Calculated properties

When an arsenic atom occupying a silicon lattice site (site 1 of 3) in GeNi6Pt2Si3 (space group Pm, no. 6) (1 of 6 replaced) is calculated with PET-OMAD-S (machine-learned potential), the energy of substitution is 1.5 eV.

When a boron atom occupying a carbon lattice site (site 1 of 2) in C2GeSi3 (space group P21, no. 4) (1 of 8 replaced) is calculated with PET-OMat-S (machine-learned potential), the energy of substitution is 0.3 eV.

We ran PBEsol on an yttrium atom occupying a titanium lattice site (site 3 of 3) in Be4HfSi4Ti3 (space group P2/m, no. 10) (1 of 6 replaced) and found that its energy of substitution is 0.5 eV.

We ran r²SCAN+rVV10 on a bromine atom occupying a selenium lattice site (next to 3 W) in S2Se2TaW (space group P3m1, no. 156) (1 of 8 replaced) and found that its energy of substitution is 0.8 eV.

We ran r2SCAN on a tin atom occupying a titanium lattice site in AlNTi2 MAX phase (1 of 16 replaced) and found that its energy of substitution is 4.4 eV.

We ran PET-OMat-S (machine-learned potential) on a mercury atom occupying a silver lattice site in B1 silver bromide (1 of 16 replaced) and found that its energy of substitution is 0.5 eV.

When a tin atom occupying a gallium lattice site in Ga2Li3 (space group R-3m, no. 166) (1 of 14 replaced) is calculated with PET-OMat-S (machine-learned potential), the energy of substitution is 0.0 eV.

We ran PBEsol on In substituting for Al (next to 8 Al and 4 Ta) in Ta3Al5 (space group P4/mmm) (1 in 20) and found that its energy of substitution is 0.8 eV.

When a manganese atom occupying a rhodium lattice site in Al2RhRu3Ti2 (space group P4/mmm, no. 123) (1 of 4 replaced) is calculated with PBEsol, the energy of substitution is 1.3 eV.

When a bismuth atom occupying a germanium lattice site in CGeSn2 (space group P3m1, no. 156) (1 of 9 replaced) is calculated with PBEsol (remark: doubtful: it includes the strain energy of another functional's geometry), the energy of substitution is 1.2 eV.

We ran PBE on an indium atom occupying a silicon lattice site (site 1 of 3) in Ge2SiSn (space group Pm, no. 6) (1 of 6 replaced) (remark: doubtful) and found that its energy of substitution is 0.3 eV.

We ran MACE-MPA-0 (machine-learned potential) on a selenium atom occupying a sulfur lattice site in MgSSnTe (space group R3m, no. 160) (1 of 13 replaced) and found that its energy of substitution is 0.1 eV.